First-principles data

| formula | symmetry | case | theory | remark | result |
|---|---|---|---|---|---|
| In<sub>4</sub>Pd<sub>2</sub>Y<sub>5</sub> | Pbam | r2SCAN structure, axes c < a < b | r²SCAN + Boltzmann transport with a constant mean free path | this method missed its lab check; a component's sign depends on the scattering that is assumed; so anisotropic that a polycrystal's value can lie far from the mean | low-field ordinary Hall constant at 295 K for a field applied along the a direction (positive if hole-like) -3.70 ×10⁻¹⁰ m³/C; ordinary Hall effect (OHE) coefficient in a weak b-axis magnetic field at 295 K (negative for electrons) 0.538 ×10⁻¹⁰ m³/C; low-field ordinary Hall coeff. (295 K, B ∥ c, n-type negative) -4.70 ×10⁻¹⁰ m³/C; orientation-averaged normal Hall coefficient at 295 K (low field, negative for n-type conduction) -2.62 ×10⁻¹⁰ m³/C |
| 6H-AlCaSi | - | r2SCAN structure | r²SCAN + Boltzmann transport with a constant mean free path | this method missed its lab check; the mean Hall coefficient's sign depends on the scattering that is assumed; the bands' parts of the mean Hall coefficient nearly cancel, so unequal scattering could change even its sign; so anisotropic that a polycrystal's value can lie far from the mean | low-field ordinary Hall constant at 295 K for a field applied along the a direction (positive if hole-like) -0.010 ×10⁻¹⁰ m³/C; low-field ordinary Hall coeff. (295 K, B ∥ c, n-type negative) -1.86 ×10⁻¹⁰ m³/C; orientation-averaged normal Hall coefficient at 295 K (low field, negative for n-type conduction) -0.625 ×10⁻¹⁰ m³/C |
| CsCl-type GaRu | - | r2SCAN structure | PBEsol + Boltzmann transport with a constant relaxation time | the same calculation in r2SCAN missed its lab check on Hall coefficients for a constant mean free path | initial slope dρ_H/dB of the ordinary Hall resistivity at 295 K (negative if electron-like) 1.26 ×10⁻¹⁰ m³/C |
| MnP-type palladium monosilicide | - | r2SCAN structure, axes b < a < c | LAK + Boltzmann transport with a constant mean free path | the same calculation in r2SCAN missed its lab check | low-field ordinary Hall constant at 295 K for a field applied along the a direction (positive if hole-like) 0.690 ×10⁻¹⁰ m³/C; ordinary Hall effect (OHE) coefficient in a weak b-axis magnetic field at 295 K (negative for electrons) -3.78 ×10⁻¹⁰ m³/C; low-field ordinary Hall coeff. (295 K, B ∥ c, n-type negative) 0.155 ×10⁻¹⁰ m³/C; orientation-averaged normal Hall coefficient at 295 K (low field, negative for n-type conduction) -0.979 ×10⁻¹⁰ m³/C |
| NiSrGe | Pnma | r2SCAN structure, axes b < a < c | PBEsol + Boltzmann transport with a constant mean free path | the same calculation in r2SCAN missed its lab check; so anisotropic that a polycrystal's value can lie far from the mean | low-field ordinary Hall constant at 295 K for a field applied along the a direction (positive if hole-like) -2.06 ×10⁻¹⁰ m³/C; ordinary Hall effect (OHE) coefficient in a weak b-axis magnetic field at 295 K (negative for electrons) -3.31 ×10⁻¹⁰ m³/C; low-field ordinary Hall coeff. (295 K, B ∥ c, n-type negative) -4.37 ×10⁻¹⁰ m³/C; orientation-averaged normal Hall coefficient at 295 K (low field, negative for n-type conduction) -3.25 ×10⁻¹⁰ m³/C |
| CaRu2As2 | I4/mmm | r2SCAN structure | r²SCAN + Boltzmann transport with a constant mean free path | this method missed its lab check; the bands' parts of the mean Hall coefficient nearly cancel, so unequal scattering could change even its sign | low-field ordinary Hall constant at 295 K for a field applied along the a direction (positive if hole-like) 2.57 ×10⁻¹⁰ m³/C; low-field ordinary Hall coeff. (295 K, B ∥ c, n-type negative) -4.45 ×10⁻¹⁰ m³/C; orientation-averaged normal Hall coefficient at 295 K (low field, negative for n-type conduction) 0.233 ×10⁻¹⁰ m³/C |
| Hf2Al3 | Fdd2 | r2SCAN structure, axes c < a < b | PBEsol + Boltzmann transport with a constant relaxation time | the same calculation in r2SCAN missed its lab check on Hall coefficients for a constant mean free path | low-field ordinary Hall constant at 295 K for a field applied along the a direction (positive if hole-like) 3.55 ×10⁻¹⁰ m³/C; ordinary Hall effect (OHE) coefficient in a weak b-axis magnetic field at 295 K (negative for electrons) 2.91 ×10⁻¹⁰ m³/C; low-field ordinary Hall coeff. (295 K, B ∥ c, n-type negative) 4.79 ×10⁻¹⁰ m³/C; orientation-averaged normal Hall coefficient at 295 K (low field, negative for n-type conduction) 3.75 ×10⁻¹⁰ m³/C |
| CaPdIn | Pnma | r2SCAN structure, axes b < a < c | PBEsol + Boltzmann transport with a constant relaxation time | the same calculation in r2SCAN missed its lab check on Hall coefficients for a constant mean free path; a component's sign depends on the scattering that is assumed; so anisotropic that a polycrystal's value can lie far from the mean | low-field ordinary Hall constant at 295 K for a field applied along the a direction (positive if hole-like) 4.71 ×10⁻¹⁰ m³/C; ordinary Hall effect (OHE) coefficient in a weak b-axis magnetic field at 295 K (negative for electrons) 0.851 ×10⁻¹⁰ m³/C; low-field ordinary Hall coeff. (295 K, B ∥ c, n-type negative) 1.10 ×10⁻¹⁰ m³/C; orientation-averaged normal Hall coefficient at 295 K (low field, negative for n-type conduction) 2.22 ×10⁻¹⁰ m³/C |
| CdCaGe | P-62m | r2SCAN structure | HSE06 + Boltzmann transport with a constant mean free path | the same calculation in r2SCAN missed its lab check; its Fermi surface is small, so slight doping could change this greatly; this method found a gap on its coarse mesh, which may be false; a component's sign depends on the scattering that is assumed | low-field ordinary Hall constant at 295 K for a field applied along the a direction (positive if hole-like) 70.6 ×10⁻¹⁰ m³/C; low-field ordinary Hall coeff. (295 K, B ∥ c, n-type negative) -338 ×10⁻¹⁰ m³/C; orientation-averaged normal Hall coefficient at 295 K (low field, negative for n-type conduction) -65.5 ×10⁻¹⁰ m³/C |
| Ag<sub>2</sub>Sr<sub>3</sub> | R-3 | r2SCAN structure | LAK + Boltzmann transport with a constant mean free path | the same calculation in r2SCAN missed its lab check | low-field ordinary Hall constant at 295 K for a field applied along the a direction (positive if hole-like) -1.59 ×10⁻¹⁰ m³/C; low-field ordinary Hall coeff. (295 K, B ∥ c, n-type negative) -2.42 ×10⁻¹⁰ m³/C; orientation-averaged normal Hall coefficient at 295 K (low field, negative for n-type conduction) -1.87 ×10⁻¹⁰ m³/C |
| nickeline (nickel monoarsenide) | - | - | r²SCAN + Boltzmann transport with electron-phonon scattering | this method missed its lab check on Hall coefficients for a constant mean free path; the lattice has imaginary phonons at 295 K in one or more functionals | low-field ordinary Hall constant at 295 K for a field applied along the a direction (positive if hole-like) -0.238 ×10⁻¹⁰ m³/C; low-field ordinary Hall coeff. (295 K, B ∥ c, n-type negative) -1.43 ×10⁻¹⁰ m³/C; orientation-averaged normal Hall coefficient at 295 K (low field, negative for n-type conduction) -0.634 ×10⁻¹⁰ m³/C; phonon-limited Hall mobility at 295 K from direction-averaged transport coefficients 4.3 cm²/(V s) |
| PdMgCa | Pnma | r2SCAN structure, axes b < a < c | LAK + Boltzmann transport with a constant relaxation time | the same calculation in r2SCAN missed its lab check on Hall coefficients for a constant mean free path | low-field ordinary Hall constant at 295 K for a field applied along the a direction (positive if hole-like) -1.99 ×10⁻¹⁰ m³/C; ordinary Hall effect (OHE) coefficient in a weak b-axis magnetic field at 295 K (negative for electrons) 0.146 ×10⁻¹⁰ m³/C; low-field ordinary Hall coeff. (295 K, B ∥ c, n-type negative) -0.848 ×10⁻¹⁰ m³/C; orientation-averaged normal Hall coefficient at 295 K (low field, negative for n-type conduction) -0.898 ×10⁻¹⁰ m³/C |
| Mg<sub>4</sub>BaGe<sub>3</sub> | P4/mmm | r2SCAN structure | r²SCAN + Boltzmann transport with a constant relaxation time | this method missed its lab check on Hall coefficients for a constant mean free path; its Fermi surface is small, so slight doping could change this greatly; the mean Hall coefficient's sign depends on the scattering that is assumed | low-field ordinary Hall constant at 295 K for a field applied along the a direction (positive if hole-like) -54.7 ×10⁻¹⁰ m³/C; low-field ordinary Hall coeff. (295 K, B ∥ c, n-type negative) -86.5 ×10⁻¹⁰ m³/C; orientation-averaged normal Hall coefficient at 295 K (low field, negative for n-type conduction) -65.3 ×10⁻¹⁰ m³/C |
| PtYSi | Pnma | r2SCAN structure, axes b < a < c | PBEsol + Boltzmann transport with a constant relaxation time | the same calculation in r2SCAN missed its lab check on Hall coefficients for a constant mean free path; a component's sign depends on the scattering that is assumed; so anisotropic that a polycrystal's value can lie far from the mean | low-field ordinary Hall constant at 295 K for a field applied along the a direction (positive if hole-like) 6.75 ×10⁻¹⁰ m³/C; ordinary Hall effect (OHE) coefficient in a weak b-axis magnetic field at 295 K (negative for electrons) 0.693 ×10⁻¹⁰ m³/C; low-field ordinary Hall coeff. (295 K, B ∥ c, n-type negative) 3.99 ×10⁻¹⁰ m³/C; orientation-averaged normal Hall coefficient at 295 K (low field, negative for n-type conduction) 3.81 ×10⁻¹⁰ m³/C |
| CuScSi | Pnma | r2SCAN structure, axes b < a < c | r²SCAN + Boltzmann transport with a constant relaxation time | this method missed its lab check on Hall coefficients for a constant mean free path | low-field ordinary Hall constant at 295 K for a field applied along the a direction (positive if hole-like) 8.22 ×10⁻¹⁰ m³/C; ordinary Hall effect (OHE) coefficient in a weak b-axis magnetic field at 295 K (negative for electrons) -2.71 ×10⁻¹⁰ m³/C; low-field ordinary Hall coeff. (295 K, B ∥ c, n-type negative) 15.0 ×10⁻¹⁰ m³/C; orientation-averaged normal Hall coefficient at 295 K (low field, negative for n-type conduction) 6.83 ×10⁻¹⁰ m³/C |
| NiMoP<sub>8</sub> | P-31c | r2SCAN structure | r²SCAN + Boltzmann transport with a constant relaxation time | this method missed its lab check on Hall coefficients for a constant mean free path; the mean Hall coefficient's sign depends on the scattering that is assumed | low-field ordinary Hall constant at 295 K for a field applied along the a direction (positive if hole-like) -26.0 ×10⁻¹⁰ m³/C; low-field ordinary Hall coeff. (295 K, B ∥ c, n-type negative) -34.7 ×10⁻¹⁰ m³/C; orientation-averaged normal Hall coefficient at 295 K (low field, negative for n-type conduction) -28.9 ×10⁻¹⁰ m³/C |
| NiScGe | Pnma | r2SCAN structure, axes b < a < c | LAK + Boltzmann transport with a constant mean free path | the same calculation in r2SCAN missed its lab check; so anisotropic that a polycrystal's value can lie far from the mean | low-field ordinary Hall constant at 295 K for a field applied along the a direction (positive if hole-like) 3.77 ×10⁻¹⁰ m³/C; ordinary Hall effect (OHE) coefficient in a weak b-axis magnetic field at 295 K (negative for electrons) 2.74 ×10⁻¹⁰ m³/C; low-field ordinary Hall coeff. (295 K, B ∥ c, n-type negative) 2.05 ×10⁻¹⁰ m³/C; orientation-averaged normal Hall coefficient at 295 K (low field, negative for n-type conduction) 2.85 ×10⁻¹⁰ m³/C |
| rock-salt zirconium(IV) carbide | - | r2SCAN structure | r²SCAN + Boltzmann transport with a constant mean free path | this method missed its lab check; the mean Hall coefficient's sign depends on the scattering that is assumed | initial slope dρ_H/dB of the ordinary Hall resistivity at 295 K (negative if electron-like) -6.96 ×10⁻¹⁰ m³/C |
| Ni<sub>3</sub>Lu<sub>2</sub>Si<sub>5</sub> | Ibam | r2SCAN structure, axes c < a < b | LAK + Boltzmann transport with a constant relaxation time | the same calculation in r2SCAN missed its lab check on Hall coefficients for a constant mean free path | low-field ordinary Hall constant at 295 K for a field applied along the a direction (positive if hole-like) 10.4 ×10⁻¹⁰ m³/C; ordinary Hall effect (OHE) coefficient in a weak b-axis magnetic field at 295 K (negative for electrons) 8.86 ×10⁻¹⁰ m³/C; low-field ordinary Hall coeff. (295 K, B ∥ c, n-type negative) 13.6 ×10⁻¹⁰ m³/C; orientation-averaged normal Hall coefficient at 295 K (low field, negative for n-type conduction) 11.0 ×10⁻¹⁰ m³/C |
| Ta<sub>2</sub>LaLi<sub>2</sub>O<sub>7</sub> | I4/mmm | r2SCAN structure | r²SCAN + Boltzmann transport with a constant mean free path | this method missed its lab check; the mean Hall coefficient's sign depends on the scattering that is assumed; so anisotropic that a polycrystal's value can lie far from the mean; numerically unsure, as it hardly conducts in one direction | low-field ordinary Hall constant at 295 K for a field applied along the a direction (positive if hole-like) -4.46 ×10⁻¹⁰ m³/C; low-field ordinary Hall coeff. (295 K, B ∥ c, n-type negative) -8.94 ×10⁻¹⁰ m³/C; orientation-averaged normal Hall coefficient at 295 K (low field, negative for n-type conduction) -5.96 ×10⁻¹⁰ m³/C |
| Nb<sub>2</sub>LaRb<sub>2</sub>O<sub>7</sub> | Cmcm | r2SCAN structure, axes c < b < a | PBEsol + Boltzmann transport with a constant mean free path | the same calculation in r2SCAN missed its lab check; the mean Hall coefficient's sign depends on the scattering that is assumed; may not be converged; so anisotropic that a polycrystal's value can lie far from the mean; numerically unsure, as it hardly conducts in one direction | low-field ordinary Hall constant at 295 K for a field applied along the a direction (positive if hole-like) -11.3 ×10⁻¹⁰ m³/C; ordinary Hall effect (OHE) coefficient in a weak b-axis magnetic field at 295 K (negative for electrons) -6.96 ×10⁻¹⁰ m³/C; low-field ordinary Hall coeff. (295 K, B ∥ c, n-type negative) -7.35 ×10⁻¹⁰ m³/C; orientation-averaged normal Hall coefficient at 295 K (low field, negative for n-type conduction) -8.55 ×10⁻¹⁰ m³/C |
| Pb<sub>2</sub>Pd<sub>3</sub>As | Cmc2<sub>1</sub> | r2SCAN structure, axes c < b < a | r²SCAN + spin-orbit coupling + Boltzmann transport with a constant relaxation time | the same calculation in r2SCAN missed its lab check on Hall coefficients for a constant mean free path | low-field ordinary Hall constant at 295 K for a field applied along the a direction (positive if hole-like) -4.16 ×10⁻¹⁰ m³/C; ordinary Hall effect (OHE) coefficient in a weak b-axis magnetic field at 295 K (negative for electrons) -0.933 ×10⁻¹⁰ m³/C; low-field ordinary Hall coeff. (295 K, B ∥ c, n-type negative) -5.42 ×10⁻¹⁰ m³/C; orientation-averaged normal Hall coefficient at 295 K (low field, negative for n-type conduction) -3.50 ×10⁻¹⁰ m³/C |
| Rh<sub>3</sub>ScC | Pm-3m | r2SCAN structure | HSE06 + Boltzmann transport with a constant relaxation time | the same calculation in r2SCAN missed its lab check on Hall coefficients for a constant mean free path; its Fermi surface is small, so slight doping could change this greatly | initial slope dρ_H/dB of the ordinary Hall resistivity at 295 K (negative if electron-like) 234 ×10⁻¹⁰ m³/C |
| RhTiSi | Pnma | r2SCAN structure, axes b < a < c | LAK + Boltzmann transport with a constant mean free path | the same calculation in r2SCAN missed its lab check; a component's sign depends on the scattering that is assumed | low-field ordinary Hall constant at 295 K for a field applied along the a direction (positive if hole-like) -0.950 ×10⁻¹⁰ m³/C; ordinary Hall effect (OHE) coefficient in a weak b-axis magnetic field at 295 K (negative for electrons) 2.20 ×10⁻¹⁰ m³/C; low-field ordinary Hall coeff. (295 K, B ∥ c, n-type negative) 0.971 ×10⁻¹⁰ m³/C; orientation-averaged normal Hall coefficient at 295 K (low field, negative for n-type conduction) 0.741 ×10⁻¹⁰ m³/C |